| Crystal | Symmetry | Case | Functional | Volume [Å³ per atom] |
|---|---|---|---|---|
| TiVW | P3m1, #156 | - | GGA-PBEsol | 14.8 |
| ordered Ga₀.₆₂₅Al₀.₃₇₅Sb₀.₈₇₅As₀.₁₂₅ | Pm, #6 | - | r²SCAN | 28.3 |
| CaGa₃Al | I4mm, #107 | at 2 GPa | r²SCAN | 19.6 |
| Al8Sb5As3 | R3 | - | r²SCAN+D4 | 24.5 |